BaGa3Al4 [P4/mmm, No. 123] / DFT (r2SCAN) / phonon-limited basal-plane resistivity at 300 K 13.12 μΩ-cm / phonon-limited resistivity along the c axis at 300 K 61.65 μΩ-cm / electron-phonon coupling constant λ 0.283 / average distance an electron travels between collisions at 300 K 14.50 nm
PdAuIn4 [P4/mmm, No. 123] / DFT (r2SCAN) / phonon-limited basal-plane resistivity at 300 K 6.675 μΩ-cm / phonon-limited resistivity along the c axis at 300 K 7.219 μΩ-cm / electron-phonon coupling constant λ 0.354 / average distance an electron travels between collisions at 300 K 16.36 nm
RuRh2Zn [I-4m2, No. 119] / DFT (r2SCAN) / phonon-limited basal-plane resistivity at 300 K 13.66 μΩ-cm / phonon-limited resistivity along the c axis at 300 K 29.78 μΩ-cm / electron-phonon coupling constant λ 0.390 / average distance an electron travels between collisions at 300 K 4.867 nm
BaAu2Cu3 [P6/mmm, No. 191] / DFT (r2SCAN) / phonon-limited basal-plane resistivity at 300 K 27.93 μΩ-cm / phonon-limited resistivity along the c axis at 300 K 9.600 μΩ-cm / electron-phonon coupling constant λ 0.414 / average distance an electron travels between collisions at 300 K 8.487 nm
TaRh4Al5 [P4/mmm, No. 123] / DFT (r2SCAN) / phonon-limited basal-plane resistivity at 300 K 12.08 μΩ-cm / phonon-limited resistivity along the c axis at 300 K 16.68 μΩ-cm / electron-phonon coupling constant λ 0.195 / average distance an electron travels between collisions at 300 K 20.36 nm
LaTaSi [P4/nmm, No. 129], on the lattice of LaZrSi / DFT-PBEsol / phonon-limited basal-plane resistivity at 300 K 58.67 μΩ-cm / phonon-limited resistivity along the c axis at 300 K 105.6 μΩ-cm / electron-phonon coupling constant λ 0.418 / average distance an electron travels between collisions at 300 K 3.657 nm
Ca4CuZn [P4/mmm, No. 123], on the lattice of Ca4AuZn / DFT-PBEsol / phonon-limited basal-plane resistivity at 300 K 22.16 μΩ-cm / phonon-limited resistivity along the c axis at 300 K 17.88 μΩ-cm / electron-phonon coupling constant λ 0.291 / average distance an electron travels between collisions at 300 K 8.156 nm
Zr2PdNi3Al2 [P3m1, No. 156] / DFT (r2SCAN) / phonon-limited basal-plane resistivity at 300 K 23.83 μΩ-cm / phonon-limited resistivity along the c axis at 300 K 38.27 μΩ-cm / electron-phonon coupling constant λ 0.472 / average distance an electron travels between collisions at 300 K 4.551 nm
Pd5In [P-62m], on the lattice of Ag5In / DFT-PBEsol / phonon-limited basal-plane resistivity at 300 K 16.71 μΩ-cm / phonon-limited resistivity along the c axis at 300 K 25.64 μΩ-cm / electron-phonon coupling constant λ 0.307 / average distance an electron travels between collisions at 300 K 10.30 nm
rhombohedral LaCuO3, -1.2% uniaxial strain along [0001] / DFT (r2SCAN) / phonon-limited basal-plane resistivity at 300 K 28.25 μΩ-cm / phonon-limited resistivity along the c axis at 300 K 26.96 μΩ-cm / electron-phonon coupling constant λ 0.398 / average distance an electron travels between collisions at 300 K 6.492 nm
Ba2Zn2SiAl [P-6m2, No. 187], on the lattice of Ba2Zn2SiSn / DFT-PBEsol / phonon-limited basal-plane resistivity at 300 K 42.29 μΩ-cm / phonon-limited resistivity along the c axis at 300 K 400.1 μΩ-cm / electron-phonon coupling constant λ 0.433 / average distance an electron travels between collisions at 300 K 4.463 nm
VTa2 [P-3m1, No. 164] / DFT-PBEsol / phonon-limited basal-plane resistivity at 300 K 28.47 μΩ-cm / phonon-limited resistivity along the c axis at 300 K 23.64 μΩ-cm / electron-phonon coupling constant λ 1.041 / average distance an electron travels between collisions at 300 K 2.250 nm